Simulation summary

* Au₃Ca₂Sn₂ (No. 12), neutral Ca vacancy (VCa) (next to 6 Au, 2 Ca and 6 Sn), 42-atom cell: PBEsol near-Fermi-level density of states (DOS, window half-width ≈ 0.4 eV) 0.359 states/eV per atom
* AlNTi₂ (No. 160): PBEsol near-Fermi-level density of states (DOS, window half-width ≈ 0.4 eV) 0.448 states/eV per atom